{"compound": "CH3C(O)N* dissociation to CH3CO* + N* at the (0001) surface of cobalt", "method": "rev-vdW-DF2", "remark": "this method missed its lab check", "activation barrier from the adsorbed reactant [eV]": 0.77}
{"compound": "reaction Ru(acac)2(CO)2* → Ru(CH3C(O)CC(CH3)O)(acac)(CO)2* + H* on Al-terminated RuAl(100) precovered with 1.9 acac per nm²", "system": "1.61 nm² cell, acac: acetylacetonate", "method": "rev-vdW-DF2", "remark": "this method missed its lab check on clean surfaces' barriers; the barrier may be too high, as the path starts above the reactants' lowest state", "activation barrier from the adsorbed reactant [eV]": 0.89}